Crystal, Space group, Case, Functional, Remark, Result
Ti2ScN2 (010) surface, Immm, thickness t = 6.2 Å, PBEsol+DMFT, -, maximum long-time d-shell magnetic moment in the paramagnetic phase 0.152 μB; largest equal-time local magnetic moment of any d shell 1.492 μB; quasiparticle mass enhancement 1.176
CN, Pnnm, "(010) surface, 7.9 Å film", r2SCAN, doubtful, work function Φ 4.35 eV
Pb2ScLiO6, R3, -, r2SCAN, -, formation energy -1.85 eV/atom
RhCu2Se4 (001) surface, P2/m, thickness t = 11.4 Å, PBEsol+DMFT, -, computed electronic band gap 0.00 eV
B1 scandium monosulphide, -, "substitutional yttrium on the scandium site, substitution level 1/27", r2SCAN, -, energy of substitution -0.12 eV
Ag3La5, P4/mmm, "substitutional yttrium on the lanthanum site (next to 8 Ag and 6 La), substitution level 1/20", HISS, -, electronic DOS in a window of about ±0.4 eV centered on the Fermi energy 0.944 states/eV per atom
Sc4TeSe5, C2, -, PBEsol, -, computed electronic band gap 0.74 eV
tetragonal zircon bismuth orthovanadate, -, "substitutional cadmium on the bismuth site, substitution level 1/6", r2SCAN, -, computed maximum gap around the Fermi energy 2.598 eV; computed highest occupied to lowest unoccupied eigenvalue gap 0.000 eV